First-principles data

crystal; symmetry; case; method; remark; result
rhombohedral RuWN2; R-3m, #166; -; PBEsol; -; "density of states within about 0.2 eV of the Fermi level 0.588 states/eV per atom; mean Fermi velocity 5.499 10⁵ m/s"
monoclinic GeSi6C; Pm, #6; -; PBEsol; -; volume 18 Å³ per atom
rhombohedral In5P3As2; R3m, #160; pressure: 3 GPa; PBEsol; -; volume 25 Å³ per atom
trigonal MnZnO2; P3m1, #156; -3% (0001) biaxial strain; PBEsol; -; "density of states within about 0.2 eV of the Fermi level 0.090 states/eV per atom; spin polarisation near the Fermi level 76.44 %; largest spin moment on one atom 4.310 μB; energy relative to the unstrained cell 11.90 meV/atom; mean in-plane stress, positive in tension -5.034 GPa"
trigonal Hg3Mg3SeTe5; P3m1, #156; -; r2SCAN; -; volume 33 Å³ per atom
cubic K3Bi; Fm-3m, #225; +2% [110] uniaxial strain; LDA; -; lowest optical phonon at the zone centre (negative if imaginary) 56.82 cm⁻¹
InSe; -; sheet, +3% biaxial strain in its plane; GLLB-SC; doubtful; hole mass (harmonic mean over directions) 2.639 m_e
Hf2ZrC3; I4/mmm; on the lattice of Hf2TiC3; optB88-vdW; -; density of states within about 0.2 eV of the Fermi level 0.129 states/eV per atom
monoclinic NaCrO2; C2/m, #12; -; revTPSS; -; theoretical band gap 1.9 eV
rhombohedral Hf3Zr2C5; R-3m, #166; [0001] axis strained by +2%, remaining dimensions unchanged; SCAN; -; density of states within about 0.2 eV of the Fermi level 0.130 states/eV per atom
orthorhombic CsKPdBr4; Pmmm, #47; strained +4.5% in shear between [100] and [010]; HSE06; -; theoretical band gap 2.6 eV
trigonal Hg4SeTe3; P3m1, #156; -; PET-OMAD-S (machine-learned potential); -; bulk modulus 42 GPa